Computed values

Crystal  Symmetry  Case  Method  Remark  Calculated band gap [eV]
WPd12  Im-3  -  r2SCAN+SOC  -  0.00
Mg2MnGaN4  Pmn21  -  HISS  -  2.20
VBaF$_{6}$  R-3, No. 148  -  GGA-PBEsol  -  0.00
Ru$_{2}$ScKO$_{6}$  Imm2, No. 44  (100) slab, film thickness 8.4 Å  HSE  doubtful  0.78